{"formula": "CdTlSb", "sg": "P63/mmc", "xc": "HSE06, intrinsic part, bands filled at 300 K", "intrinsic spin Hall conductivity calculated with HSE06 [ħ/e S/cm]": 113, "HSE06 spin Hall conductivity with spin polarization parallel to the spin current [ħ/e S/cm]": 43}
{"formula": "TlHgSb", "sg": "P63/mmc, hexagonal", "xc": "HSE06, intrinsic part, bands filled at 300 K", "intrinsic spin Hall conductivity calculated with HSE06 [ħ/e S/cm]": 268, "HSE06 spin Hall conductivity with spin polarization parallel to the spin current [ħ/e S/cm]": 130}